Calculated properties

## CoFeSi4 in R-3m, #166, +1.2% equibiaxial strain in (0001)
LDA results
density of states within about 0.2 eV of the Fermi level: 0.586 states/eV per atom

## Pd6GeSi2 in P-6, #174, -1.5% equibiaxial strain in (0001)
GGA-PBE results
remark: doubtful: the k-mesh, or the interpolation on it, may be too coarse
density of states within about 0.2 eV of the Fermi level: 0.227 states/eV per atom

## NaBiTe2 in P4/mmm
GGA-PBEsol results
remark: doubtful
density of states within about 0.2 eV of the Fermi level: 0.266 states/eV per atom

## TiLuSeO6 in P312, #149, at 8 GPa
r²SCAN results
remark: doubtful: the average over energy may be far from the value at the Fermi level itself, and can even change the other way
density of states within about 0.2 eV of the Fermi level: 0.468 states/eV per atom

## NaCl-type tin arsenide
GGA-PBEsol results
density of states within about 0.2 eV of the Fermi level: 0.319 states/eV per atom
mean Fermi velocity: 14.83 10⁵ m/s
Drude plasma energy (mean over directions): 8.913 eV
resistivity times mean free path, ρλ (mean over directions): 9.252 10⁻¹⁶ Ω m²

## BiLi2 in Fd-3m, #227
GGA-PBE results
density of states within about 0.2 eV of the Fermi level: 0.523 states/eV per atom

## FeVLi2S4 in C2/m, #12
GGA-PBEsol results
density of states within about 0.2 eV of the Fermi level: 0.688 states/eV per atom
spin polarisation near the Fermi level: 1.52 %
largest spin moment on one atom: 1.056 μB

## fcc calcium in Fm-3m, #225
GGA-PBE results
density of states within about 0.2 eV of the Fermi level: 1.262 states/eV per atom
mean Fermi velocity: 3.746 10⁵ m/s
shear modulus (Hill average): 8.42 GPa
Young's modulus (Hill average): 21.76 GPa
elastic constant C11: 22.38 GPa
elastic constant C12: 15.06 GPa
measured: shear modulus 7.35 GPa, Young's modulus 19.6 GPa (α (fcc)), C11 22.8 GPa (single crystal), C12 18 GPa

## SnPdCuAg in F-43m, #216, same cell size and shape as AgCuNiSn
r²SCAN results
density of states within about 0.2 eV of the Fermi level: 0.291 states/eV per atom
mean Fermi velocity: 11.46 10⁵ m/s

## Sn2GeSi in Pmm2, #25, -1.5% equibiaxial strain in (001)
GGA-PBEsol results
remark: doubtful
density of states within about 0.2 eV of the Fermi level: 0.068 states/eV per atom

## beta-lithium aluminide in Fd-3m, #227, under biaxial strain of +2% in the (111) plane, other dimensions fixed
r²SCAN results
density of states within about 0.2 eV of the Fermi level: 0.138 states/eV per atom
energy relative to the unstrained cell: 5.112 meV/atom
mean in-plane stress, positive in tension: 2.480 GPa

## MoCr2TiN4 in Pmm2, #25
r²SCAN results
density of states within about 0.2 eV of the Fermi level: 0.360 states/eV per atom
spin polarisation near the Fermi level: 16.61 %
largest spin moment on one atom: 0.828 μB

## AlCu2Ag in F-43m, #216
WC results
density of states within about 0.2 eV of the Fermi level: 0.261 states/eV per atom
mean Fermi velocity: 12.63 10⁵ m/s

## Li2PdPbO4 in I-4m2
LAK results
density of states within about 0.2 eV of the Fermi level: 0.201 states/eV per atom

## Ti2ZrHfSi4 in Pm, #6
LDA results
density of states within about 0.2 eV of the Fermi level: 0.283 states/eV per atom

## NaInO in P4/mmm, #123, +0.75% equibiaxial strain in (110)
WC results
density of states within about 0.2 eV of the Fermi level: 0.219 states/eV per atom

## Au4In3Sn in Pmm2, -3.6% uniaxial strain along [001], other dimensions held
PBE+D3 results
density of states within about 0.2 eV of the Fermi level: 0.314 states/eV per atom

## SnCdS2 in P4/mmm
GGA-PBE results
density of states within about 0.2 eV of the Fermi level: 0.180 states/eV per atom

## MoVN2 in P-6m2, #187
WC results
density of states within about 0.2 eV of the Fermi level: 0.478 states/eV per atom
mean Fermi velocity: 4.203 10⁵ m/s

## CuPt in Pm-3m, #221, at 12 GPa
GGA-PBEsol results
density of states within about 0.2 eV of the Fermi level: 1.076 states/eV per atom
mean Fermi velocity: 3.105 10⁵ m/s

## Sn4CuAu3 in P2/m, #10, +1.5% uniaxial strain parallel to [001]
r²SCAN results
density of states within about 0.2 eV of the Fermi level: 0.322 states/eV per atom
energy relative to the unstrained cell: 0.549 meV/atom
uniaxial stress, positive in tension: 0.547 GPa

## GeHfCSn in R3m, #160
GGA-PBEsol results
density of states within about 0.2 eV of the Fermi level: 0.382 states/eV per atom

## titanium(III) oxide (Ti2O3) in R-3c, #167, same cell size and shape as V2O3
LDA results
density of states within about 0.2 eV of the Fermi level: 0.514 states/eV per atom

## Al2Zn in I4/mcm, #140
GGA-PBE results
density of states within about 0.2 eV of the Fermi level: 0.360 states/eV per atom

## copper indium oxide (CuInO2) in P4mm, #99
GGA-PBE results
density of states within about 0.2 eV of the Fermi level: 0.383 states/eV per atom

## dhcp aluminum in P6_3/mmc, #194
r²SCAN results
density of states within about 0.2 eV of the Fermi level: 0.364 states/eV per atom
shear modulus (Hill average): 39.37 GPa
Young's modulus (Hill average): 103.3 GPa
energy relative to the fcc structure: 19.74 meV/atom
Poisson's ratio (Hill average): 0.312
longitudinal speed of sound in a polycrystal: 7.161 km/s
measured: Al (Fm-3m): Young's modulus 69 GPa (wire), longitudinal speed of sound 6320 m/s, or 6.32 km/s (acoustic wave velocities); Al (fcc, Fm-3m): shear modulus 26.5 GPa (polycrystal); Al (phase not stated): Poisson's ratio 0.337 (80 K)

## Ni2RuSi6 in P-3m1, #164
r²SCAN results
density of states within about 0.2 eV of the Fermi level: 0.228 states/eV per atom

## GaAlCu6 in Pmm2, #25, at 10 GPa
GGA-PBE results
density of states within about 0.2 eV of the Fermi level: 0.301 states/eV per atom

## 1T-iridium ditelluride, -0.75% equibiaxial strain in (11-20)
PBE+D3(BJ) results
density of states within about 0.2 eV of the Fermi level: 0.563 states/eV per atom
mean Fermi velocity: 6.119 10⁵ m/s
energy relative to the unstrained cell: 0.913 meV/atom
mean in-plane stress, positive in tension: -0.844 GPa

## RhCo in C2/m, #12, same cell size and shape as RuRh
GGA-PBEsol results
density of states within about 0.2 eV of the Fermi level: 1.627 states/eV per atom
mean Fermi velocity: 2.492 10⁵ m/s
spin polarisation near the Fermi level: -26.43 %
largest spin moment on one atom: 1.983 μB

## V2CaAs2 in P-3m1, #164, under biaxial strain of +1.5% in the (0001) plane, other dimensions fixed
LDA results
density of states within about 0.2 eV of the Fermi level: 0.477 states/eV per atom
energy relative to the unstrained cell: 6.295 meV/atom
mean in-plane stress, positive in tension: 3.475 GPa

## rock-salt hafnium nitride in Fm-3m, #225
GGA-PBE results
density of states within about 0.2 eV of the Fermi level: 0.314 states/eV per atom
mean Fermi velocity: 10.62 10⁵ m/s